DFT results

When CaO(0001) [P63/mmc, hexagonal] (9.5 Å film) is calculated with HISS, the theoretical minimum direct band gap is 4.887 eV. In the lab, bulk CaO (NaCl type, Fm-3m) shows a smallest direct gap of 6.88 eV (single crystal, 2 K, direct gap at X point).
When double perovskite PtLa2MgO6 is calculated with DFT-HSE06, the theoretical minimum direct band gap is 3.969 eV.
When a nanosheet of GeBi2Se4 [R-3m, rhombohedral] (2 layers) is calculated with DFT-HSE06, the theoretical minimum direct band gap is 0.977 eV.
When Bi2S2Te [R3m, rhombohedral] is calculated with HSE06+D3, the theoretical minimum direct band gap is 1.246 eV.